DFT results

NaLiTaNbO₆ (C2)
functional: DFT (LDA)
remark: doubtful: it includes the strain energy of another functional's geometry
energy of mixing from Li2TaNbO6 and Na2TaNbO6 in the C2 structure: -0.545 meV/atom